Simulation summary

Crystal	Symmetry	System	Theory	Remark	Result
Zr	Fm-3m	-	revPBE	-	density of states within about 0.2 eV of the Fermi level 1.554 states/eV per atom; mean Fermi velocity 4.653 10⁵ m/s
AlF5Ta	Immm	+4.5% (001) biaxial strain	PBE+D3(BJ)	-	density of states within about 0.2 eV of the Fermi level 0.999 states/eV per atom; energy relative to the unstrained cell 19.89 meV/atom; mean in-plane stress, positive in tension 4.708 GPa
Al2As3Sc	P-6m2	-	DFT-LDA	-	density of states within about 0.2 eV of the Fermi level 0.239 states/eV per atom
CdCrSTe	P3m1	-	revPBE	-	density of states within about 0.2 eV of the Fermi level 0.538 states/eV per atom; mean Fermi velocity 3.474 10⁵ m/s; spin polarisation near the Fermi level 2.77 %; largest spin moment on one atom 3.142 μB
Cu2MnPbS4	I-42m	-	MS2	-	density of states within about 0.2 eV of the Fermi level 0.425 states/eV per atom; spin polarisation near the Fermi level 46.03 %; largest spin moment on one atom 3.747 μB
Ni3PtSi4	Pm	-1% (100) biaxial strain	DFT (PBE)	-	density of states within about 0.2 eV of the Fermi level 0.294 states/eV per atom; energy relative to the unstrained cell 2.416 meV/atom; mean in-plane stress, positive in tension -2.955 GPa
Mo2Cr2CN3	P3m1	+1.5% biaxial strain in the (10-10) plane	DFT (PBEsol)	doubtful	density of states within about 0.2 eV of the Fermi level 0.513 states/eV per atom
C2Si2SnTi	P3m1	-	DFT (PBEsol)	-	density of states within about 0.2 eV of the Fermi level 0.489 states/eV per atom; spin polarisation near the Fermi level 30.68 %; largest spin moment on one atom 0.305 μB
PdRh	R-3m	(0001) plane strained biaxially by +2.25%, remaining dimensions unchanged	DFT (PBEsol)	-	density of states within about 0.2 eV of the Fermi level 1.771 states/eV per atom; mean Fermi velocity 3.167 10⁵ m/s; mean in-plane stress, positive in tension 11.30 GPa
La2MnAlO6	P4/mmm	-	DFT (PBE)	doubtful	density of states within about 0.2 eV of the Fermi level 0.152 states/eV per atom; spin polarisation near the Fermi level -20.51 %
GeSi3W2	Amm2	(001) plane strained biaxially by +1.6%, remaining dimensions unchanged	DFT (PBEsol)	-	density of states within about 0.2 eV of the Fermi level 0.116 states/eV per atom; energy relative to the unstrained cell 11.24 meV/atom; mean in-plane stress, positive in tension 8.030 GPa
Heusler Co2FeIn	-	-	DFT (PBEsol)	doubtful	density of states within about 0.2 eV of the Fermi level 0.341 states/eV per atom; spin polarisation near the Fermi level 23.91 %
AgCuO4	Amm2	at 5 GPa	DFT (PBE)	-	density of states within about 0.2 eV of the Fermi level 0.702 states/eV per atom
AgInTe2	P-421m	-	revTPSS	doubtful	density of states within about 0.2 eV of the Fermi level 0.198 states/eV per atom
Ni2SeTe	-	sheet	DFT (PBEsol)	-	density of states within about 0.2 eV of the Fermi level 1.387 states/eV per atom
O6RuSr2Ti	P4/mmm	-	r2SCAN meta-GGA	-	density of states within about 0.2 eV of the Fermi level 0.381 states/eV per atom